HSE12 gives rhombohedral Sb2Se2Te (R3m) a calculated maximum gap around the Fermi energy of 0.702 eV and a calculated gap between the highest occupied and lowest unoccupied levels of 0.702 eV.
MACE-MPA-0+D3(BJ) (machine-learned potential) predicts that Ge replacing O (GeO) (2-fold site) in hexagonal BaO9Si4 (P-6c2) (1 of 18 replaced) (remark: doubtful) has a substitutional energy of 8.9 eV.